Simulation summary

r²SCAN gives interstitial boron (Bᵢ) in Ag₁₇In₉ intermetallic in Cm a binding energy of one added B atom of -2.59 eV, a volume that one added B atom takes up of 16.6 Å³ and a change of the cell's net moment with one B atom added of 0.00 μB.

r²SCAN predicts that the (111) surface of TiV2N in C2221 has a surface energy of 2.68 J/m2.

r²SCAN predicts that the (102) facet of nickel palladium silicide NiPdSi₂ in Pmn2₁ (no spin) has a surface energy of 1.45 J/m2.

When MgGeO3 (R-3) is measured, the density is 4.97 g/cm³ (ilmenite). r²SCAN gives ilmenite-type magnesium metagermanate a density of 4.96 g/cm³, an energy above competing phases of 9 meV/atom and a cohesive energy of 5.16 eV/atom.

r²SCAN gives the (115) surface of Pt6Si5 in P21/m a work function of 5.02 eV.

r²SCAN predicts that HfZrW4 in F-43m has a volume of 18.4 Å³/atom.

r²SCAN predicts that the manganese niobium telluride MnNb₂Te₆ in C2/m has a volume of 27.9 Å³/atom.

GGA-PBEsol predicts that Th2CN in R-3m has a mean surface energy of the equilibrium shape of 1.011 J/m², a share of the equilibrium shape on its main form of face of 94 %, a flatness of the equilibrium shape of 1.03, an elongation of the equilibrium shape of 1, a sphericity of the equilibrium shape of 0.82 and a formation energy of a 5 nm particle of -0.813 eV per atom.

HSE gives the lutetium yttrium oxide LuYO₃ in P6₃/mmc a calculated band gap of 4.81 eV.

r2SCAN+rVV10 gives the (0001) facet of La₆SbI₈ in R-3 a work function of 3.75 eV.

r2SCAN+U ΔSCF, scaled to measurement gives Ca4Mg3H14 in P-62m an estimated energy of Ce³⁺'s lowest 4f-5d absorption of 2.93 eV.

HSE gives the bismuth magnesium oxide BiMgO₃ in R3 a least vertical distance from the electrons' band to the next, near its edge, in HSE06, up to 5 eV of 2.21 eV.